| crystal | space group | theory | remark | mixing enthalpy with respect to P63/mmc BaO and P63/mmc MgO [meV/atom] |
|---|---|---|---|---|
| hexagonal BaMg<sub>7</sub>O<sub>8</sub> | P-6m2, #187 | PBEsol+D3 | doubtful: it includes the strain energy of another functional's geometry | 236.4 |